First-principles data

When ScNiZn (space group Cmcm) is calculated with r2SCAN meta-GGA, the mean linear thermal expansion coefficient at 300 K within the full quasi-harmonic approximation (r2SCAN) is 12.9 10⁻⁶/K and the percentage of the positive CTE contribution offset by negative-Grüneisen modes at 300 K (r2SCAN) is 0.00 %.